Crystal & Space group & Case & Theory & Remark & Result & measured \\
\hline
Ge4 Ta4 Ti1 Zr3 & Amm2, #38 & - & DFT (PBEsol) & - & mean atomic volume 17.9 Å³ per atom & - \\
Ir2 Mg1 Sc3 & P4/mmm, #123 & Cd$_{\mathrm{Mg}}$ defect, 1 out of 4 & HSE06 hybrid DFT & - & near-Fermi-level density of states (DOS, window half-width ≈ 0.4 eV) 0.317 states/eV per atom & - \\
BaZn2AlSn & I4mm & (100) surface, 4.6 Å film & DFT (PBEsol) & - & near-Fermi-level density of states (DOS, window half-width ≈ 0.2 eV) 0.542 states/eV per atom & - \\
Tl8S2TeSe & P-1 & - & HSE06 hybrid DFT & doubtful: it relaxed to a cell whose proportions differ from the given one's by over 8% & VRH shear modulus G 5.66 GPa; Young's modulus (Voigt–Reuss–Hill average) 14.40 GPa; Γ-point frequency of the computational cell's topmost phonon branch 175.7 1/cm; energy relative to the composition-weighted average of Tl$_4$SSe and Tl$_4$STe in their C2/m forms 1.982 meV/atom; Poisson's ratio from the Hill-averaged bulk and shear moduli 0.272; polycrystalline longitudinal elastic wave velocity v$_l$ 1.552 km s⁻¹ & - \\
O6 Pd2 Se1 Te1 & Cm, #8 & - & optB88-vdW & - & mean atomic volume 14.7 Å³ per atom & - \\
orthorhombic SiSe$_2$ & Ibam, #72 & - & B3LYP & - & computed largest eigenvalue gap in the neighborhood of the Fermi level 3.004 eV; computed electronic gap between occupied and empty levels 3.004 eV & SiSe2 (phase not stated): band gap 2.4 eV \\
Cu2 Mo1 Se4 & - & W$_{\mathrm{Mo}}$ defect in a sheet, 1 out of 4 & HSE06 hybrid DFT & - & E$_{vac}$ − E$_{VBM}$ 5.87 eV & - \\
BaMgAg & Pnma & Li substituting for Mg, 1 in 8 & MACE-MPA-0 (machine-learned potential) & - & energy of substitution 0.06 eV & - \\
La2YLuO6 & R3 & neutral La vacancy (site 1 of 2), 30-atom cell & DFT (PBEsol) & - & computed largest eigenvalue gap in the neighborhood of the Fermi level 3.887 eV; computed electronic gap between occupied and empty levels 0.000 eV & - \\
In4Bi & C2/m & (001) surface, 11.0 Å film & DFT (PBEsol) & - & surface energy 0.47 J/m² & - \\
Co2 Pd3 & R-3m, #166 & (10-11) surface plane, film 6.9 angstroms in thickness & MEAM (force field) & - & surface energy 1.89 J/m² & - \\
Co1 P1 Se1 & Pca2$_1$, #29 & (100) surface plane, film 11.0 angstroms in thickness & MACE-MPA-0 (machine-learned potential) & - & surface energy 0.97 J/m² & - \\